DFT results

PBEsol predicts that O₆Sn₂SrZn (space group R3, No. 146) has a lowest zone-center optical phonon frequency (negative if imaginary) of 120.9 cm-1.
LDA gives YSc2In2N5 (space group Imm2) (-2% biaxial strain in the (001) plane) a lowest zone-center optical phonon frequency (negative if imaginary) of 103.5 cm-1.